Q: What does r2SCAN meta-GGA give for Na$_6$OTe$_2$ in P-3m1, #164?
A: The bulk modulus is 27 GPa.

Task: estimate the r2SCAN+rVV10 result for As$_3$Te$_2$ in R-3m, #166.
Answer: bulk modulus 35 GPa

Task: estimate the r2SCAN+U result for HgCu$_2$O$_4$ in I4$_1$/a, #88.
Answer: bulk modulus 142 GPa

Q: What does r2SCAN+rVV10 give for Mg$_3$TeO$_6$ in R-3, #148?
A: The bulk modulus is 141 GPa.

Task: estimate the r2SCAN meta-GGA result for BiHoO$_3$ in R3c, #161.
Answer: bulk modulus 53 GPa

Task: estimate the r2SCAN meta-GGA result for Hf$_4$ScN$_5$ in I4/m, #87.
Answer: bulk modulus 270 GPa

Task: estimate the r2SCAN meta-GGA result for Bi$_2$K$_5$Sb$_2$ in C2/m, #12.
Answer: bulk modulus 15 GPa

Q: What does r2SCAN+rVV10 give for Cu6Zn3As4S12 in P1?
A: The bulk modulus is 72 GPa.

Q: What does r2SCAN meta-GGA give for MgBi$_2$O$_5$ in Pbca, #61?
A: The bulk modulus is 104 GPa.

Q: What does r2SCAN meta-GGA give for Ir$_5$Co$_4$ in Immm, #71?
A: The bulk modulus is 282 GPa.

Task: estimate the r2SCAN meta-GGA result for Pd2Au7 in P-31m.
Answer: bulk modulus 161 GPa

Task: estimate the r2SCAN meta-GGA result for TiCrRh2B2 in P-62m.
Answer: bulk modulus 235 GPa

Q: What does r2SCAN+D4 give for La$_2$Ge$_2$Se in R-3m, #166?
A: The bulk modulus is 69 GPa.

Task: estimate the r2SCAN meta-GGA result for B3 CaSe.
Answer: bulk modulus 35 GPa
As measured, CaSe (NaCl type, Fm-3m) has a bulk modulus of 49 GPa (mean cation polyhedral modulus, equals crystal's by symmetry).

Q: What does r2SCAN+rVV10 give for ZnSbAs in R3m, #160?
A: The bulk modulus is 64 GPa.

Q: What does r2SCAN meta-GGA give for IrMn$_3$Hf$_2$ in R-3m, #166?
A: The bulk modulus is 140 GPa.